{"compound": "HZO (HfZrO4)", "space_group": "Pc", "system": "W_Hf–La_Hf, ferroelectric orthorhombic phase with alternating (001) planes of Hf and Zr, q = +1", "method": "DFT (r2SCAN)", "remark": "such values missed their lab check, which had only other elements", "Zr 3d EB(defective) − EB(pristine) in the initial-state picture for an atom 4.6 Å from the defect centre [eV]": 0.23}